compound; space group; method; remark; result
ThCrB₄; Pbam; DFT-r2SCAN; -; Curie Weiss temperature 327 K
rhombohedral Bi(011̄2) on top of monoclinic BiVO₄(111̄); -; r2SCAN+rVV10 with HSE06 band edges; this method failed a lab check: a barrier's change between two metals on one substrate; electron barrier 0.52 eV